Simulation summary

Calculations on tetragonal Ag1 Cu2 P1 Se4 (101) [I-42m] (terminated by half a plane of Ag, with Se beneath) with r²SCAN yield an outer atoms move out from slab middle (Ag) of -1.06 Å.
With r2SCAN+rVV10 with HSE06 band edges, we obtain for an O_Se center in monoclinic Bi2 Se3 [C2/m] (most favourable growth environment for this defect, position 4i, (x, y, z) = (0.17, 0, 0.14)) a formation energy with Fermi level at valence band top (charge +2) of 0.13 eV, a formation energy with Fermi level at valence band top (charge +1) of 0.89 eV, a formation energy with Fermi level at valence band top (charge 0) of 0.93 eV, a formation energy with Fermi level at valence band top (charge -1) of 2.36 eV and a formation energy with Fermi level at valence band top (charge -2) of 3.37 eV.
With r²SCAN, we obtain for orthorhombic Cu2 O3 Sr1 (101) [Cmmm] (Cu2 O3 Sr1-terminated, with Cu2 O3 Sr1 beneath, from the bulk band edges) an ionization potential of 4.37 eV.
Calculations on Cu migration by the interstitial mechanism in ZnTe [F-43m] (zinc-blende, charge +1) with r²SCAN yield a migration barrier (in all three dimensions) of 0.27 eV.
With HSE, we obtain for orthorhombic O3 Pb1 Zr1 (010) [Pbam] (terminated by half a plane of O, with O beneath, from the bulk band edges) an electron affinity of 2.43 eV.
With r2SCAN+rVV10, we obtain for monoclinic Hf2 Nb1 Se6 [C2/m] a layer thickness between outermost nuclei of 3.19 Å, a layer strain when freed of 0.0 %, a layer spacing in the crystal of 6.36 Å and a shortest contact between layers of 3.80 Å.
With r²SCAN, we obtain for hexagonal Ir2 Pd1 Sn3 Y3 (10-10) [P-62m] (terminated by half a plane of YPdSn, with Sn beneath) a tensile surface stress averaged over directions of 1.3 N/m.
Calculations on chalcopyrite AgGaS2 (101) [I-42d] (S-terminated, with Ga beneath, from the bulk band edges) with HSE yield an ionization potential of 6.59 eV.
With r²SCAN, we obtain for cubic Mg2 Pt1 Rh1 (111) [Fm-3m] (terminated by half a plane of Rh, with Mg beneath) a tensile surface stress averaged over directions of 1.2 N/m.
With r2SCAN+rVV10, we obtain for tetragonal Ge1 Mg2 Se4 [I-42m] a layer thickness between outermost nuclei of 2.63 Å, a layer strain when freed of -2.4 %, a layer spacing in the crystal of 4.44 Å and a shortest contact between layers of 3.77 Å.
With HSE, we obtain for a random alloy of Zn0.625Mg0.375GeP2 [I-42d] a calculated band gap with spin-orbit coupling of 2.00 eV, a calculated least direct gap of 2.08 eV and a calculated gap bowing of -0.03 eV.
With r²SCAN, we obtain for Mg_Ga–Si_Ga in beta-Ga2O3 a lowest energy found relative to the nearest pair (charge 0, 4.47 Å apart) of 0.20 eV.